DFT results

formula; space group; method; volume [Å³ per atom]
Al4As4InP; R3m; GFN1-xTB (tight binding); 23